## surface reaction CH2CHC_ads → CHCHC_ads + H_ads on single-crystal Ru(0001)
RPBE//rev-vdW-DF2 results
activation barrier from the adsorbed reactant: 0.38 eV

## *SiH2CH3 → *SiHCH3 + *H on Mo5Si3(110) (Si-terminated)
optB88-vdW//rev-vdW-DF2 results
remark: the same calculation in rev-vdW-DF2 missed its lab check; the barrier may be too low, as DFT didn't follow the whole path
activation barrier from the adsorbed reactant: 0.66 eV

## SiICH3(ads) → SiCH3(ads) + I(ads) on Si-terminated PtSi(011) (axes b < a < c)
RPBE//rev-vdW-DF2 results
activation barrier from the adsorbed reactant: 0.18 eV

## dissociation of adsorbed SiBrI into adsorbed SiI and adsorbed Br on the Si-terminated (021) surface of C49-TiSi2 (indexed with a < c < b)
rev-vdW-DF2 results
remark: this method missed its lab check; the surface itself rearranges
activation barrier from the adsorbed reactant: 0.23 eV

## the reaction HCl* → Cl* + H* on Rh(111) precovered with 7.9 CO per nm², 1.01 nm² cell
rev-vdW-DF2 results
remark: this method missed its lab check on clean surfaces' barriers
activation barrier from the adsorbed reactant: 0.17 eV
reverse activation barrier from the separately adsorbed products: 0.91 eV

## surface reaction Al(CH3CH(CH2)CH3)(Cp)(ads) → Al(Cp)(ads) + CH3CH(CH2)CH3(ads) on RhAl(110) with Al/Rh termination
RPBE//rev-vdW-DF2 results
activation barrier from the adsorbed reactant: 0.86 eV

## *SiCl2 → *SiCl + *Cl on TaSi2(10-12) (Si-terminated)
r2SCAN+rVV10//rev-vdW-DF2 results
remark: the same calculation in rev-vdW-DF2 missed its lab check; the saddle is mainly another motion than the bond's breaking
activation barrier from the adsorbed reactant: 0.26 eV
energy of the transition state relative to the gas-phase reactant: -2.05 eV

## *TaHI4 → *TaI4 + *H on Al3Ta(110) (Al-terminated)
r2SCAN+rVV10//rev-vdW-DF2 results
remark: the same calculation in rev-vdW-DF2 missed its lab check
activation barrier from the adsorbed reactant: 0.54 eV

## the reaction Al(acac)Cl* → AlCl* + acac* on Al-terminated RuAl(100), acac: acetylacetonate
r2SCAN+rVV10//rev-vdW-DF2 results
remark: the same calculation in rev-vdW-DF2 missed its lab check
activation barrier from the adsorbed reactant: 2.32 eV

## PF(a) → F(a) + P(a) dissociation step on the Mo(110) facet
r2SCAN+rVV10//rev-vdW-DF2 results
remark: the same calculation in rev-vdW-DF2 missed its lab check
activation barrier from the adsorbed reactant: 0.60 eV

## reaction AlH(MeCp)* → AlH* + (MeCp)* on Al/Sc-terminated Al3Sc(111)
r2SCAN+rVV10//rev-vdW-DF2 results
remark: the same calculation in rev-vdW-DF2 missed its lab check
activation barrier from the adsorbed reactant: 0.67 eV

## surface reaction AlH2Br* → AlHBr* + H* on the Al-terminated γ-TiAl(110) surface
optB88-vdW//rev-vdW-DF2 results
remark: the same calculation in rev-vdW-DF2 missed its lab check; a bond is so stretched that an adsorbate may be little more than its pieces
activation barrier from the adsorbed reactant: 0.16 eV

## reaction ScCl* → Sc* + Cl* on Sc/Si-terminated ScSi(010) (axes c < a < b)
RPBE//rev-vdW-DF2 results
remark: the program warned about an electronic state
activation barrier from the adsorbed reactant: 0.75 eV

## the reaction CH2NH* → CH2N* + H* on Si-terminated MnP-type RhSi(011) (axes b < a < c)
optB88-vdW//rev-vdW-DF2 results
remark: the same calculation in rev-vdW-DF2 missed its lab check
activation barrier from the adsorbed reactant: 1.04 eV
energy of the transition state relative to the gas-phase reactant: -0.43 eV

## the reaction N(CH3)2* → CH3NCH2* + H* on Mo/N-terminated β-Mo2N(001)
RPBE//rev-vdW-DF2 results
activation barrier from the adsorbed reactant: 0.70 eV

## the reaction CH3CH(CH2)NC(CH3)NCH(CH3)CH3* → CH3CH(CH3)NC(CH3)NC(CH2)CH3* + H* on Al-terminated θ-CuAl2(001)
r2SCAN+rVV10//rev-vdW-DF2 results
remark: the same calculation in rev-vdW-DF2 missed its lab check
activation barrier from the adsorbed reactant: 0.97 eV

## dissociation of adsorbed SiCl4 into adsorbed SiCl3 and Cl on N-covered, Si-terminated tetragonal MoSi2(112) (7.3 N nm⁻²), in-plane cell area 1.24 nm²
r2SCAN+rVV10//rev-vdW-DF2 results
remark: the same calculation in rev-vdW-DF2 missed its lab check on clean surfaces' barriers; the surface itself rearranges; the layer has a lower arrangement that the search missed; may include a further rebuilding of the surface
activation barrier from the adsorbed reactant: 0.94 eV

## the reaction Si(CH3)(OC(CH3)(CHC(CH3)(O)))* → acac* + SiCH3* on Co(0001), acac: acetylacetonate
rev-vdW-DF2 results
remark: this method missed its lab check
activation barrier from the adsorbed reactant: 0.58 eV

## O2* → 2 O* on CH2CHCH2-precovered Ir(111) (2.9 CH2CHCH2/nm²), in-plane cell area 1.03 nm²
r2SCAN+rVV10//rev-vdW-DF2 results
remark: the same calculation in rev-vdW-DF2 missed its lab check on clean surfaces' barriers
activation barrier from the adsorbed reactant: 0.15 eV
reverse activation barrier from the separately adsorbed products: 2.68 eV
energy of the transition state less that on the clean surface, both relative to the gas: -0.35 eV

## elementary step SiH3N(CH3)2* → SiH2N(CH3)2* + H* on NiSi(111) (Ni/Si termination, Si precoverage 2.6 nm⁻²), in-plane cell area 1.16 nm²
optB88-vdW//rev-vdW-DF2 results
remark: the same calculation in rev-vdW-DF2 missed its lab check on clean surfaces' barriers; the saddle is mainly another motion than the bond's breaking
activation barrier from the adsorbed reactant: 0.49 eV
energy of the transition state relative to the gas-phase reactant: -0.45 eV

## the reaction cyclo[CH2CHCHCHCHCH]* → C6H6* + H* on Si-terminated Mo3Si(110)
rev-vdW-DF2 results
remark: this method missed its lab check
activation barrier from the adsorbed reactant: 1.14 eV

## the reaction CH3N* → CH3* + N* on Si-terminated TiSi(210) (axes b < c < a)
optB88-vdW//rev-vdW-DF2 results
remark: the same calculation in rev-vdW-DF2 missed its lab check
activation barrier from the adsorbed reactant: 1.65 eV

## surface reaction Co(CO)(NO)_ads → Co(NO)_ads + CO_ads at the Al/Co-terminated (110) surface of CoAl
rev-vdW-DF2 results
remark: this method missed its lab check
activation barrier from the adsorbed reactant: 0.35 eV

## SiH2CH3* dissociation to CH3* + SiH2* on Si-terminated WSi2(112) (tetragonal phase)
RPBE//rev-vdW-DF2 results
activation barrier from the adsorbed reactant: 1.09 eV